Q: What does rev-vdW-DF2 give for the reaction SiHBr3* → SiBr3* + H* on Si-terminated Mo3Si(110) (remark: not checked against measurements)?
A: The reaction energy relative to isolated adsorbed species, without coadsorbate interactions is -1.19 eV.

Q: What does RPBE//rev-vdW-DF2 give for *CH2C(CH)CH2 → *CH2C(C)CH2 + *H over Ru(0001) (remark: not checked against measurements)?
A: The reaction energy relative to isolated adsorbed species, without coadsorbate interactions is -0.29 eV.

Q: What does rev-vdW-DF2//r²SCAN+rVV10 give for the reaction Hthd → thd* + H* (by O-H scission, opening one of the surface's Si-O bonds; Hthd = 2,2,6,6-tetramethyl-3,5-heptanedione (enol)) on methylated amorphous SiO2 (a model of SiOCH), with 2.8 Si-CH3 and 1.4 OH per nm² (1.45 nm² cell) (remark: not checked against measurements; one patch of a glass that a learned potential made; the slab may have a lower form)?
A: The ΔEr for forming the adsorbed products from the non-interacting reactants is 0.30 eV.

Q: What does optB88-vdW//rev-vdW-DF2 give for the CH3NH* fragmentation step giving CH3* + NH* on an Mo(111) slab (remark: not checked against measurements)?
A: The reaction energy relative to isolated adsorbed species, without coadsorbate interactions is -0.51 eV.

Q: What does r²SCAN+rVV10//rev-vdW-DF2 give for *NCCN → *CCN + *N over Ir(211) (remark: not checked against measurements)?
A: The reaction energy relative to isolated adsorbed species, without coadsorbate interactions is -1.10 eV.

Task: estimate the HSE06-D3(BJ)//r²SCAN+rVV10 result for the etch step *HfF4 + *O + HF(g) + HF(g) → *HfF4-F + *O-H + HF(g) (HF splitting its H-F bond over HfF4 and O, with a second HF as the proton's relay) on amorphous HfO2 with 6.7 F per nm² (at a site where one Hf atom starts bonded to O at 1.96, O at 2.03, O at 2.03, F at 2.16, F at 2.18, F at 2.25, F at 2.43 Å, 1.19 nm² cell) (remark: not checked against measurements; one patch of a glass that a learned potential made; one site of one small amorphous model; other bonds change too; the product isn't quite the equation's; the surface is metastable, as it has a lower form).
Answer: reaction energy from the separated reactants to the separated products -1.18 eV, reaction energy from the separated reactants to the adsorbed products, before desorption -1.56 eV and E_des of the gaseous product 0.38 eV

Q: What does optB88-vdW//rev-vdW-DF2 give for *CH3NHC → *CH3NC + *H over Co(0001) (remark: not checked against measurements)?
A: The reaction energy relative to isolated adsorbed species, without coadsorbate interactions is 0.11 eV.

Q: What does r²SCAN+rVV10//rev-vdW-DF2 give for *CH2NH2 → *CHNH2 + *H over Cu(111) (remark: not checked against measurements)?
A: The reaction energy relative to isolated adsorbed species, without coadsorbate interactions is 0.45 eV.

Q: What does r²SCAN+rVV10//rev-vdW-DF2 give for the reaction SiH3OC(CH3)(CHC(CH3)(O))* → SiH2OC(CH3)(CHC(CH3)(O))* + H* on Si-terminated MnP-type RhSi(011) (axes b < a < c) (remark: not checked against measurements; a lower, chelated state may have been missed)?
A: The reaction energy relative to isolated adsorbed species, without coadsorbate interactions is -1.79 eV.

Task: estimate the RPBE//rev-vdW-DF2 result for the decomposition of adsorbed SiCl2N(C(CH3)(NCH3))(CH3) to adsorbed N,N'-dimethylacetamidinate and adsorbed SiCl2 over the Ni/Si-terminated (111) surface of NiSi (Me-amd: N,N'-dimethylacetamidinate) (remark: not checked against measurements).
Answer: reaction energy relative to isolated adsorbed species, without coadsorbate interactions -0.76 eV

Q: What does optB88-vdW//rev-vdW-DF2 give for the reaction CH2CN* + O* → CHCN* + OH* on Ni(111) (remark: not checked against measurements)?
A: The reaction energy relative to isolated adsorbed species, without coadsorbate interactions is 0.36 eV.

Task: estimate the optB88-vdW//rev-vdW-DF2 result for the reaction CH2C(CH2)N* → CH2CN* + CH2* on Ni-terminated δ-Ni2Si(100) (axes b < a < c) (remark: not checked against measurements).
Answer: reaction energy relative to isolated adsorbed species, without coadsorbate interactions 0.43 eV

Q: What does HSE06-D3(BJ)//r²SCAN+rVV10 give for the ligand transfer O* + Hhfac → O-H* + hfac*, which hands hfac to a top Co atom (originally bonded to 5 O) on bare CoO(100) (1.42 nm² cell) (remark: not checked against measurements; a structure isn't fully relaxed)?
A: The reaction energy relative to the separated reactants is -1.64 eV.

Task: estimate the rev-vdW-DF2//r²SCAN+rVV10 result for the ligand transfer F* + Al(CH3)3 → CH3* + AlF(CH3)2, which hands CH3 to a top Al atom (originally bonded to 3 O and 3 F) on fluorine-passivated α-Al2O3(0001) with 15.3 fluorine atoms per nm² (1.37 nm² cell) (remark: not checked against measurements; a surface atom is also pulled from its site; the product has a lower form).
Answer: reaction energy from the separated reactants to the separated products 1.76 eV and E_des of the gaseous product 1.55 eV

Task: estimate the optB88-vdW//rev-vdW-DF2 result for the surface reaction BCl(ads) → B(ads) + Cl(ads) on W(110) (remark: not checked against measurements).
Answer: reaction energy relative to isolated adsorbed species, without coadsorbate interactions -0.51 eV

Task: estimate the RPBE//rev-vdW-DF2 result for AlO* → Al* + O* on Al-terminated RuAl(100) (remark: this method puts whole depositions too far uphill).
Answer: reaction energy relative to isolated adsorbed species, without coadsorbate interactions 0.70 eV

Q: What does optB88-vdW//rev-vdW-DF2 give for the reaction TiCp(NH)Cl* → TiCpNCl* + H* on N/Ti-terminated TiN(100) (remark: this method puts whole depositions too far uphill)?
A: The reaction energy relative to isolated adsorbed species, without coadsorbate interactions is 0.88 eV.

Task: estimate the r²SCAN+rVV10//rev-vdW-DF2 result for the reaction MoCpN* → MoN* + (Cp)* on Mo/N-terminated β-Mo2N(001) (remark: this method puts whole depositions too far uphill).
Answer: reaction energy relative to isolated adsorbed species, without coadsorbate interactions 0.74 eV

Task: estimate the optB88-vdW//rev-vdW-DF2 result for the surface dissociation step CH3CH2CH2C* + * → CH3CH2CHC* + H* on Al/Ni-terminated NiAl(110) (remark: not checked against measurements).
Answer: reaction energy relative to isolated adsorbed species, without coadsorbate interactions 0.21 eV

Q: What does optB88-vdW//rev-vdW-DF2 give for the reaction Ti(N(CH3)2)2* → Ti(CH3NCH2)(N(CH3)2)* + H* on Si-terminated C54-TiSi2(111) (remark: this method puts whole depositions too far uphill)?
A: The reaction energy relative to isolated adsorbed species, without coadsorbate interactions is 0.38 eV.

Task: estimate the optB88-vdW//rev-vdW-DF2 result for RhF6* + B* → RhF5* + BF* on Rh(111) (remark: this method puts whole depositions too far uphill).
Answer: reaction energy relative to isolated adsorbed species, without coadsorbate interactions -3.19 eV

Task: estimate the r²SCAN+rVV10//rev-vdW-DF2 result for the reaction SiI3CH3* → SiI2CH3* + I* on Si-terminated tetragonal MoSi2(112) (remark: not checked against measurements).
Answer: reaction energy relative to isolated adsorbed species, without coadsorbate interactions -1.61 eV

Task: estimate the RPBE//rev-vdW-DF2 result for the surface dissociation step CH2NH* + * → CH2N* + H* on Al/Ir-terminated IrAl(110) (remark: not checked against measurements).
Answer: reaction energy relative to isolated adsorbed species, without coadsorbate interactions -0.25 eV

Task: estimate the PBE0-D3(BJ) on r²SCAN+rVV10 geometries result for the reaction Zr-O + H2O → Zr-OH + H-O of one molecule with one Zr-O bond in glassy ZrSiO4 (lowest found in a search over such bonds) (remark: the same calculation in r2SCAN+rVV10 missed its lab check on reaction energies; a learned potential made the glass; the search is unsure in glasses with a metal; the attacked bond doesn't fully break).
Answer: ΔEr with respect to the isolated gas molecule and the empty glass host (exothermic if < 0) -1.47 eV

Task: estimate the RPBE//r²SCAN+rVV10 result for the etch step (*Si)3Si• + SF4(g) → (*Si)3SiF + SF3(g) (the dangling bond taking F from SF4) on Si(111) surface with each topmost Si atom bonded to one H atom (1.15 nm² cell) (remark: not checked against measurements; a structure isn't fully relaxed).
Answer: reaction energy from separated reactants to separated products -1.75 eV and desorption energy of the gas-phase product -0.08 eV

Task: estimate the r²SCAN+rVV10//rev-vdW-DF2 result for the surface reaction AlH(CH3)2Cl_ads → AlH(CH3)Cl_ads + CH3_ads on Al3Ta(110), Al termination (remark: this method puts whole depositions too far uphill).
Answer: reaction energy relative to isolated adsorbed species, without coadsorbate interactions -0.40 eV